Calculations on the (100) face of In3 Ru1 (space group Pnma) (thickness t = 10.9 Å) with vdW-DF2 yield a vacuum work function of 4.2 eV.
Calculations on Y2C electride (space group R-3m) with r2SCAN yield a DOS within ~0.4 eV of E_F of 0.693 states/eV per atom.
With HSE06, we obtain for a neutral Ge vacancy in IrGe2 (space group Fm-3m) (24-atom cell) a DOS within ~0.4 eV of E_F of 0.409 states/eV per atom.
With PBEsol, we obtain for Fe_{Ru} in Ga5 Ru1 Y1 (space group P4/mmm) (1-in-4 replacement) an energy of substitution of 0.4 eV.